bromine-modified silicon (100) (starting surface: clean, p(2×2) asymmetric dimers, amount added: 10.2 atoms/nm²), recoil ejection of SiBr3 from the surface, 2.69 eV center-of-mass recoil of SiBr3 along the outward normal, with its Si atom 1.15 Å below the highest atom and 1 Si-Si bond to the substrate, cell area 1.18 nm², T = 0 K, one trajectory; r2SCAN molecular dynamics; outward z-displacement of SiBr3 at time 39.58 fs 0.530 Å; outward z-displacement of SiBr3 at time 83.3 fs 1.01 Å; outward z-displacement of SiBr3 at time 150.87 fs 1.51 Å